intermetallic Sr3Ca2Al5Sn [#187], neutral hydrogen at an interstitial site, 33-atom simulation cell, with respect to the elemental phases / r2SCAN / defect formation energy -0.36 eV
(1 1 0)-oriented V3SiC surface [#63], slab thickness = 5.8 Å / HISS / computed band gap 0.00 eV
intermetallic Ba2SrAu [#123] / HSE06 / density of states within about 0.4 eV of the Fermi level 0.876 states/eV per atom
intermetallic RuNi4 [#87], neutral vacant nickel site, supercell of 30 atoms, under ruthenium-rich conditions / PBEsol / defect formation energy 1.88 eV